DFT results

When RbLiCdTe2 (space group I-4m2) is calculated with DFT-PBEsol, the long-wavelength refractive index (mean over directions) is 2.486.